clean (0001) surface of ruthenium, tetrakis(dimethylamido)hafnium adsorbed on a full inhibitor layer of C6H6 (bound by C6H6 → C6H6*; 2.5 per nm²), lateral cell area: 1.57 nm²
functional: r²SCAN+rVV10
min. d(H···H) between adsorbate and inhibitor: 2.04 angstrom
height of the precursor Hf atom above the topmost heavy atom of the undisturbed layer: 4.2 angstrom
adsorbate net charge from Bader analysis: 0.01 e

clean (110) surface of tungsten, tetraisopropoxohafnium adsorbed on a full inhibitor layer of acetic acid (bound by AcOH → C2H3O2* + ½ H2; 7.4 per nm²), less one molecule per cell,, lateral cell area: 1.48 nm²
functional: r²SCAN+rVV10
min. d(H···H) between adsorbate and inhibitor: 2.03 angstrom
height of the precursor Hf atom above the topmost heavy atom of the undisturbed layer: 3.8 angstrom
adsorbate net charge from Bader analysis: 0.00 e

clean TiN(100), bis(tert-butylimido)bis(dimethylamido)molybdenum adsorbed on a full inhibitor layer of pyridine (bound by pyridine → C5H4N* + ½ H2; 4.5 per nm²), lateral cell area: 1.78 nm²
functional: r²SCAN+rVV10
min. d(H···H) between adsorbate and inhibitor: 2.03 angstrom
height of the precursor Mo atom above the topmost heavy atom of the undisturbed layer: 4.0 angstrom
adsorbate net charge from Bader analysis: 0.01 e

clean (111) surface of copper, (cyclopentadienyl)tris(dimethylamido)hafnium adsorbed on a full inhibitor layer of 1-hexyne (bound by BuCCH → C6H9* + ½ H2; 6.1 per nm²), less one molecule per cell,, lateral cell area: 1.48 nm²
functional: r²SCAN+rVV10
min. d(H···H) between adsorbate and inhibitor: 2.22 angstrom
height of the precursor Hf atom above the topmost heavy atom of the undisturbed layer: 2.8 angstrom
adsorbate net charge from Bader analysis: 0.01 e

amorphous SiO2 with 4.1 OH/nm², tricarbonyl(2,3-dimethylbutadiene)ruthenium adsorbed on a full inhibitor layer of bis(dimethylamino)dimethylsilane (bound by SiMe2(NMe2)2 + H* → SiC4H12N* + C2H7N; 2.1 per nm²), less one molecule per cell,, lateral cell area: 1.45 nm²
functional: r²SCAN+rVV10
remark: one patch of a glass that a learned potential made; the reference layer relaxed to a lower form; the slab has a lower form
min. d(H···H) between adsorbate and inhibitor: 2.27 angstrom
height of the precursor Ru atom above the topmost heavy atom of the undisturbed layer: 0.9 angstrom
adsorbate net charge from Bader analysis: 0.00 e

bare Mo(110), tetrakis(dimethylamido)hafnium adsorbed on a full inhibitor layer of aniline (bound by aniline → C6H6N* + ½ H2; 2.6 per nm²), 1.54 nm² cell
functional: r²SCAN+rVV10
min. d(H···H) between adsorbate and inhibitor: 2.06 angstrom
height of the precursor Hf atom above the topmost heavy atom of the undisturbed layer: 4.0 angstrom
adsorbate net charge from Bader analysis: 0.00 e